Formula, Symmetry, Case, Method, Remark, Volume per atom [Å³/atom]
Sr2AlNbO6, I4/m, -1.2% uniaxial strain along [110], r2SCAN, doubtful, 11.7